| compound | symmetry | functional | average QTAIM charge of Rb [e] | average QTAIM charge of Ag [e] | average QTAIM charge of Cl [e] |
|---|---|---|---|---|---|
| RbAg5Cl8 | P-1 | r2SCAN+rVV10 | 0.88 | 0.71 | -0.56 |